{"formula": "monoclinic C3H6BiN9O", "sg": "P21/c", "xc": "r2SCAN+rVV10", "mean Bi Bader volume [Å³]": 17.6, "mean C Bader volume [Å³]": 9.2, "mean O Bader volume [Å³]": 16.1, "mean N Bader volume [Å³]": 13.5, "mean H Bader volume [Å³]": 6.6}
{"formula": "tetragonal Cu3Te2", "sg": "P4mm", "xc": "r²SCAN", "mean Cu Bader volume [Å³]": 13.1, "mean Te Bader volume [Å³]": 29.3}
{"formula": "ScZr2Ru3", "sg": "P4/mmm", "xc": "r²SCAN", "mean Sc Bader volume [Å³]": 10.2, "mean Zr Bader volume [Å³]": 12.9, "mean Ru Bader volume [Å³]": 22.0}
{"formula": "tetragonal ordered Ga0.5Al0.5Sb", "sg": "P-4m2", "xc": "r2SCAN+rVV10", "mean Ga Bader volume [Å³]": 20.6, "mean Al Bader volume [Å³]": 10.1, "mean Sb Bader volume [Å³]": 42.3}
{"formula": "BaCa3Pd8", "sg": "P3m1", "xc": "r²SCAN", "mean Ba Bader volume [Å³]": 23.0, "mean Ca Bader volume [Å³]": 13.7, "mean Pd Bader volume [Å³]": 21.3}
{"formula": "monoclinic Y6P5Br", "sg": "C2/m", "xc": "r²SCAN", "mean Y Bader volume [Å³]": 15.4, "mean P Bader volume [Å³]": 31.2, "mean Br Bader volume [Å³]": 29.8}
{"formula": "Tl3SmSb2Se6", "sg": "C2/m", "xc": "r2SCAN+rVV10", "mean Tl Bader volume [Å³]": 30.4, "mean Sm Bader volume [Å³]": 18.9, "mean Sb Bader volume [Å³]": 22.3, "mean Se Bader volume [Å³]": 31.7}
{"formula": "rhombohedral TiY3Tl3S8", "sg": "R-3m", "xc": "r2SCAN+rVV10", "mean Tl Bader volume [Å³]": 29.8, "mean Y Bader volume [Å³]": 14.3, "mean Ti Bader volume [Å³]": 9.3, "mean S Bader volume [Å³]": 29.7}
{"formula": "tetragonal BiSn2Ag2", "sg": "P4/mbm", "xc": "r²SCAN", "mean Ag Bader volume [Å³]": 20.6, "mean Sn Bader volume [Å³]": 24.4, "mean Bi Bader volume [Å³]": 29.9}
{"formula": "Na5TlS4", "sg": "P21/m", "xc": "r²SCAN", "mean Na Bader volume [Å³]": 10.0, "mean Tl Bader volume [Å³]": 24.6, "mean S Bader volume [Å³]": 40.1}
{"formula": "tetragonal PbNa2P4O12", "sg": "P4/nbm", "xc": "r²SCAN", "mean Na Bader volume [Å³]": 8.6, "mean Pb Bader volume [Å³]": 20.4, "mean P Bader volume [Å³]": 2.9, "mean O Bader volume [Å³]": 16.1}
{"formula": "Ni3Si", "sg": "Pm-3m", "xc": "r²SCAN", "mean Ni Bader volume [Å³]": 10.3, "mean Si Bader volume [Å³]": 10.7}